DFT results

Compound	Case	Functional	Remark	Free-surface segregation energy (substitutional, bulk TiSi2 reference, solute on the TiSi2 fracture face, negative = binding) [eV]
substitutional Co_Si at the coincidence-site interface of C54-structure TiSi2(001) with 3C-SiC(111) terminated by Si	0.59 nm² per solute atom, 3:7 coincidence of surface unit cells, 10.7° in-plane rotation, strain in SiC of 1.6% and 1%, a-axis shortest and c-axis longest	DFT-r2SCAN	not checked against measurements; an idealized interface, with no sites tried inside the SiC	-2.43
Cl substituting for Ti at the coincidence interface of C54 TiSi2(001) with N-terminated TiN(111)	one solute atom per 1.38 nm², matched at 7:19 surface cells, rotated by 4.2°, TiN strained by -3.1% and -3.6%, with a the shortest axis and c the longest	DFT-r2SCAN	not checked against measurements; an idealized interface, with no sites tried inside the TiN; the fracture surfaces are metastable; a lower, rearranged form isn't counted; may depend strongly on the coverage; the host has moments that may be an artifact; the conductor would break within itself first	-7.28